Computed values

B2 CoAl, +1% biaxial strain in the (001) plane by GGA-PBE => average volume per atom 11.7 Å^3/atom
AsTe [Fm-3m], -0.5% biaxial strain in the (001) plane by SevenNet-l3i5 (machine-learned potential) => average volume per atom 25.9 Å^3/atom
HgZn3Te4 [Amm2] by GGA-PBEsol => average volume per atom 29.5 Å^3/atom
PdCu3InBi [P-6m2], at 4 GPa by MACE-MPA-0 (machine-learned potential) => average volume per atom 16.8 Å^3/atom